DFT results

[DFT (r2SCAN)] Ag7Te2Se2 [Cm]: states at the Fermi level = 0.44 per eV per atom
[r2SCAN+rVV10] LaPd2Bi2 [P4/nmm]: states at the Fermi level = 0.42 per eV per atom
[DFT (r2SCAN)] Hf2CoSb [P21/m]: states at the Fermi level = 0.50 per eV per atom
[DFT (r2SCAN)] Sr2PdPtSn4 [Amm2]: states at the Fermi level = 0.32 per eV per atom
[r2SCAN+rVV10] AgAuSnSe4 [Imma]: states at the Fermi level = 0.28 per eV per atom
[DFT (r2SCAN)] MgAu2Zn5 [Immm]: states at the Fermi level = 0.28 per eV per atom
[r2SCAN+U] BaPrMn2O5 [P4/mmm]: states at the Fermi level = 0.083 per eV per atom
[r2SCAN+rVV10] AuSn2Te [R3m]: states at the Fermi level = 0.38 per eV per atom
[r2SCAN+rVV10] La3P2Te [P-3m1]: states at the Fermi level = 0.26 per eV per atom
[DFT (r2SCAN)] La3Pd4Sb4 [Immm]: states at the Fermi level = 0.37 per eV per atom
[r2SCAN+rVV10] PdZr6Cl15 [Im-3m]: states at the Fermi level = 0.46 per eV per atom
[DFT (r2SCAN)] Sc2Co3Si [P63/mmc]: states at the Fermi level = 0.68 per eV per atom
[DFT (r2SCAN)] La3Rh2In3 [C2/m]: states at the Fermi level = 0.49 per eV per atom
[r2SCAN+rVV10] La6SnSe5 [C2/m]: states at the Fermi level = 0.47 per eV per atom
[DFT (r2SCAN)] Li2CdSn [F-43m]: states at the Fermi level = 0.035 per eV per atom
[DFT (r2SCAN)] Sr2CaPd [Pnma]: states at the Fermi level = 0.60 per eV per atom